Simulation summary

A two-dimensional structure of HfSSe was studied in PBEsol, where its ΔEf equals -1.45 eV/atom.
Within PBEsol, FeB4 (Pnnm) (pressure: 10 GPa) is found to have a longest Fe bond length in the first coordination shell of 2.204 Å and a change in cell volume of -3.253 %.
Within PBE, a two-dimensional structure of MnFeP2Te6 (remark: doubtful) is found to have a net magnetic moment μ of 0.28 μB/atom.
Cd2STe (R-3m) was studied in PET-OMAD-S (machine-learned potential), where its Hill shear modulus equals 23.07 GPa, its modulus of elasticity (Hill average) equals 61.74 GPa, its single-crystal elastic constant C11 equals 88.60 GPa, its single-crystal elastic constant C12 equals 44.56 GPa, its single-crystal elastic constant C13 equals 54.24 GPa and its single-crystal elastic constant C33 equals 91.04 GPa.
AgCuSn8 (C222) was studied in PET-MAD-S 1.6 (machine-learned potential) (remark: without LO-TO splitting), where its maximum zone-center phonon frequency (no LO-TO splitting) equals 149 cm-1.
K3LaCl6 (Fm-3m) was studied in vdW-DF-cx, where its computed bandgap equals 4.65 eV.
Within revPBE, MgSiNi3 (Pm-3m) is found to have a V/N of 15.5 Å³ per atom.
CdSO3 (P2_1/m) was studied in SevenNet-0 (machine-learned potential) (remark: doubtful: it relaxed to a cell whose proportions differ from the given one's by over 8%), where its ΔEf equals -1.22 eV/atom.